When HCl/hydroxylated m-ZrO2(-111), bridging OH density 4.5 nm⁻² (coverage 0.75 per nm², reacted: split into Cl (on Zr) and H (on O), 1 Cl-H bond opened) is calculated with r2SCAN+rVV10, the shortest bond from adsorbate Cl to surface Zr is 2.60 Å, the shortest bond from adsorbate H to surface O is 0.99 Å and the shortest hydrogen bond (O-H···Cl, from the surface's H to the acceptor) is 2.14 Å.